At the r2SCAN molecular dynamics level, the recoil ejection of HfCl2 from the surface of a-HfO<sub>2</sub> carrying 6.7 OH nm⁻², 3.3 nm⁻² of which were then replaced by Cl (kick along the outward normal to the group HfCl2 as a whole with ligands that it shared with its neighbours, which has 5 Hf-O and 2 Cl-Hf bonds to the surface and whose Hf lies 3.39 Å below the highest atom, 1.19 nm² cell at 0 K, one trajectory after a recoil of 19.18 eV, the departing fragment being the kicked atoms with any ligands that hung on them, less any that have broken away) (remark: may be off, as the trajectory didn't conserve energy well; a learned potential made the glass) shows a m<sub>sph</sub> of the departing fragment at t = 142.3 fs of 0.00 μB, a m<sub>sph</sub> of the departing fragment at t = 184.3 fs of 0.00 μB, a m<sub>sph</sub> of the departing fragment at t = 246.81 fs of 0.00 μB, a m<sub>sph</sub> of the departing fragment at t = 370.31 fs of 0.00 μB and a m<sub>sph</sub> of the departing fragment at t = 503.22 fs of 0.00 μB.
According to r2SCAN molecular dynamics, the recoil ejection of WO2 from the surface of surface obtained by adding 4.7 O atoms per nm² to bare W(110) (kick along the outward normal to the group WO2 as a whole with ligands that it shared with its neighbours, which has 10 W-W and 4 O-W bonds to the surface and whose W lies 1.15 Å below the highest atom, 0.85 nm² cell at 0 K, one trajectory after a recoil of 14.04 eV, the departing fragment being the kicked atoms with any ligands that hung on them, less any that have broken away) has a m<sub>sph</sub> of the departing fragment at t = 15.47 fs of 0.00 μB, a m<sub>sph</sub> of the departing fragment at t = 34.3 fs of 0.00 μB, a m<sub>sph</sub> of the departing fragment at t = 54.7 fs of 2.14 μB, a m<sub>sph</sub> of the departing fragment at t = 75.7 fs of 2.96 μB, a m<sub>sph</sub> of the departing fragment at t = 99.7 fs of 2.86 μB and a m<sub>sph</sub> of the departing fragment at t = 137.82 fs of 4.13 μB.